| compound | space group | system | functional | remark | result |
|---|---|---|---|---|---|
| BaSrAl4Se4Te4 | C222 | - | PET-MAD-S 1.6 (machine-learned potential) | - | wavenumber of the lowest-lying optical phonon at the Brillouin zone centre (negative if imaginary) 22.26 cm^-1 |
| LaAuIn5 | P4/mmm | - | PBEsol | - | wavenumber of the lowest-lying optical phonon at the Brillouin zone centre (negative if imaginary) 57.52 cm^-1 |
| C12H8AgN5O3 | C2 | 4 GPa | MACE-MPA-0+D3(BJ) (machine-learned potential) | doubtful: it relaxed to a cell whose proportions differ from the given one's by over 8% | wavenumber of the lowest-lying optical phonon at the Brillouin zone centre (negative if imaginary) 12.42 cm^-1 |
| Ba2AlO3Br | P4/nmm | - | PBEsol | - | wavenumber of the lowest-lying optical phonon at the Brillouin zone centre (negative if imaginary) 31.03 cm^-1; average electronic part of the relative permittivity 4.062; static refractive index n(0) averaged over directions 2.015; n_e − n_o -0.015 |
| ZrAgSn | Pnma | - | PET-OMAD-S (machine-learned potential) | - | wavenumber of the lowest-lying optical phonon at the Brillouin zone centre (negative if imaginary) 53.41 cm^-1 |
| Cd3Hg2S4Te | Imm2 | - | PET-OMat-S (machine-learned potential) | - | wavenumber of the lowest-lying optical phonon at the Brillouin zone centre (negative if imaginary) 16.88 cm^-1 |
| HfMo3C2N2 | R-3m | - | PBEsol | - | wavenumber of the lowest-lying optical phonon at the Brillouin zone centre (negative if imaginary) -53.17 cm^-1 |
| Ni3Pd2Al | C2/m | - | EAM (force field) | - | wavenumber of the lowest-lying optical phonon at the Brillouin zone centre (negative if imaginary) 90.09 cm^-1 |
| Mg5S2SeTe2 | C2/m | - | MACE-MPA-0 (machine-learned potential) | - | wavenumber of the lowest-lying optical phonon at the Brillouin zone centre (negative if imaginary) -98.10 cm^-1 |
| RbIrS2 | P63/mmc | - | PBEsol | - | wavenumber of the lowest-lying optical phonon at the Brillouin zone centre (negative if imaginary) 40.65 cm^-1 |
| MgCdSn2O4 | Cmmm | - | PET-OMat-S (machine-learned potential) | - | wavenumber of the lowest-lying optical phonon at the Brillouin zone centre (negative if imaginary) -236.8 cm^-1 |
| paraelectric thiourea (CH4N2S) | - | - | r2SCAN+D3(BJ) | doubtful | wavenumber of the lowest-lying optical phonon at the Brillouin zone centre (negative if imaginary) -32.46 cm^-1 |
| GaB3NPAs2 | Cm | - | PET-OMAD-S+D3(BJ) (machine-learned potential) | - | wavenumber of the lowest-lying optical phonon at the Brillouin zone centre (negative if imaginary) 165.2 cm^-1 |
| InAl5As3P3 | P3m1 | - | MACE-MPA-0 (machine-learned potential) | - | wavenumber of the lowest-lying optical phonon at the Brillouin zone centre (negative if imaginary) 37.54 cm^-1 |
| FeRu5Si4 | P4/mmm | - | PET-OMat-S (machine-learned potential) | not the ground state | wavenumber of the lowest-lying optical phonon at the Brillouin zone centre (negative if imaginary) 55.62 cm^-1 |
| Al4GeSb2Se | I-42m | - | PET-MAD-S 1.6 (machine-learned potential) | - | wavenumber of the lowest-lying optical phonon at the Brillouin zone centre (negative if imaginary) 76.36 cm^-1 |
| ScYSe3 | P21/m | - | SevenNet-l3i5 (machine-learned potential) | - | wavenumber of the lowest-lying optical phonon at the Brillouin zone centre (negative if imaginary) 38.34 cm^-1 |
| Sc4GeSe3 | Cmmm | - | PET-OMat-S (machine-learned potential) | - | wavenumber of the lowest-lying optical phonon at the Brillouin zone centre (negative if imaginary) 94.31 cm^-1 |
| BaOsF6 | R-3m | - | SevenNet-l3i5 (machine-learned potential) | - | wavenumber of the lowest-lying optical phonon at the Brillouin zone centre (negative if imaginary) -35.08 cm^-1 |
| C18H12ClN3O3 | P-1 | at 8 GPa | rVV10 | - | wavenumber of the lowest-lying optical phonon at the Brillouin zone centre (negative if imaginary) 36.96 cm^-1 |
| W4Nb5 | P-3m1 | - | PBEsol | - | wavenumber of the lowest-lying optical phonon at the Brillouin zone centre (negative if imaginary) 109.6 cm^-1 |
| Pt3Se2 | R32 | - | HSEsol | - | wavenumber of the lowest-lying optical phonon at the Brillouin zone centre (negative if imaginary) 103.9 cm^-1 |
| MgNb2C | R3m | - | PBEsol | - | wavenumber of the lowest-lying optical phonon at the Brillouin zone centre (negative if imaginary) 133.7 cm^-1 |
| Ag2AlBiO4 | P2/m | - | SevenNet-0 (machine-learned potential) | - | wavenumber of the lowest-lying optical phonon at the Brillouin zone centre (negative if imaginary) 50.56 cm^-1 |
| WMo6 | C2/m | - | EAM (force field) | - | wavenumber of the lowest-lying optical phonon at the Brillouin zone centre (negative if imaginary) 108.5 cm^-1 |
| CrZn12 | Im-3 | - | r2SCAN | not the ground state; doubtful | wavenumber of the lowest-lying optical phonon at the Brillouin zone centre (negative if imaginary) 50.94 cm^-1 |
| Pb2Pt2SSe3 | P4mm | - | PBEsol | - | wavenumber of the lowest-lying optical phonon at the Brillouin zone centre (negative if imaginary) 21.90 cm^-1 |
| Mo5Ga2C3 | R-3m | - | PET-OMat-S (machine-learned potential) | - | wavenumber of the lowest-lying optical phonon at the Brillouin zone centre (negative if imaginary) 64.84 cm^-1 |
| In5GaP3Sb3 | P3m1 | - | PET-MAD-S 1.6 (machine-learned potential) | - | wavenumber of the lowest-lying optical phonon at the Brillouin zone centre (negative if imaginary) 26.81 cm^-1 |
| Li4Pb2S5O | Cm | - | PBEsol | - | wavenumber of the lowest-lying optical phonon at the Brillouin zone centre (negative if imaginary) 40.57 cm^-1 |
| RbLiIrCl6 | P312 | - | MACE-MPA-0 (machine-learned potential) | - | wavenumber of the lowest-lying optical phonon at the Brillouin zone centre (negative if imaginary) 42.89 cm^-1 |
| zirconium(IV) sulfide | - | sheet, lattice fixed to that of SnS2 | CHGNet 0.3.0 (machine-learned potential) | - | wavenumber of the lowest-lying optical phonon at the Brillouin zone centre (negative if imaginary) 177.0 cm^-1 |